Computed values

formula	space group	functional	remark	net magnetization [μB per atom]
Na₂Ti₃O₆	C2/m	r²SCAN	the magnetic order is undecided	0.0